{"compound": "Cu2InGaO4", "space_group": "P-3m1, #164", "system": "1:1 superlattice", "method": "LDA", "remark": "doubtful", "direction-averaged hole mass mh (harmonic mean) [m_e]": 2.395}
{"compound": "Sn2Ge2Se2TeS", "space_group": "Pm, #6", "system": "2:2 superlattice", "method": "LDA", "direction-averaged hole mass mh (harmonic mean) [m_e]": 0.503}
{"compound": "SnGeTeSe", "space_group": "Pm, #6", "method": "LDA", "remark": "doubtful: the gap is so narrow that the bands may be inverted", "direction-averaged hole mass mh (harmonic mean) [m_e]": 0.234}
{"compound": "rhombohedral perovskite BiAlO3", "method": "PBEsol", "direction-averaged hole mass mh (harmonic mean) [m_e]": 1.562}
{"compound": "BaSrCd4As4", "space_group": "P-3m1, #164", "system": "1:1 superlattice", "method": "GLLB-SC", "direction-averaged hole mass mh (harmonic mean) [m_e]": 0.120}
{"compound": "Zn4S2TeSe", "space_group": "P-4m2, #115", "system": "3:3 superlattice", "method": "PBE", "direction-averaged hole mass mh (harmonic mean) [m_e]": 0.357}
{"compound": "BaSrZrSnO6", "space_group": "Pmmm", "system": "1 + 1 superlattice", "method": "TPSS", "direction-averaged hole mass mh (harmonic mean) [m_e]": 1.155}
{"compound": "Sc2InN3", "space_group": "P3m1", "method": "AM05", "direction-averaged hole mass mh (harmonic mean) [m_e]": 0.662}
{"compound": "Na2Bi2S3Te", "space_group": "Cm", "method": "PBE", "direction-averaged hole mass mh (harmonic mean) [m_e]": 0.726}
{"compound": "MoWS2Se2", "space_group": "P-6m2, #187", "system": "1:1 superlattice", "method": "LDA", "direction-averaged hole mass mh (harmonic mean) [m_e]": 0.748}
{"compound": "Ba4TeSe3", "space_group": "Pm-3m", "method": "PBE", "direction-averaged hole mass mh (harmonic mean) [m_e]": 0.428}
{"compound": "LaBiTe2F2", "space_group": "P3m1, #156", "system": "1:1 superlattice", "method": "PBEsol", "direction-averaged hole mass mh (harmonic mean) [m_e]": 0.920, "G_Hill [GPa]": 11.96, "isotropic Young's modulus in the Voigt–Reuss–Hill (VRH) scheme [GPa]": 33.08, "largest normal-mode wavenumber at the simulation cell's Brillouin-zone center [1/cm]": 222.0, "ν (Hill average)": 0.383}